Computed values

CaAs2O6 (space group P6_3/mcm) / r2SCAN meta-GGA / shear modulus 65 GPa / Young's modulus 167 GPa
CuB3SeS3 (space group C2/m) / r2SCAN meta-GGA / shear modulus 56 GPa / Young's modulus 138 GPa